Compound  Case  Functional  Mean Ti–N anchoring bond length, pre-kick [angstrom]  Mean O–Ti anchoring bond length, pre-kick [angstrom]  Mean d_Ti-O within the group before the kick [angstrom]  net Bader (AIM) charge on the group in the pre-recoil state [e]  q_Bader of the kicked Ti (before the kick) [e]  Mean Bader charge ⟨q_N⟩ of its bonding partners before the recoil [e]
clean TiN(100) surface after addition of 5.6 O/nm²  recoil ejection of TiO2 from the surface, TiO₂ with its shared ligands kicked outward normal to the surface, its Ti bonded to 2 surface N atoms and its O atoms making 2 bonds to surface Ti, Ti 1.04 Å under the uppermost atom, 0.71 nm², 0 K  r2SCAN  1.92  1.82  1.82  -0.15  2.03  -1.58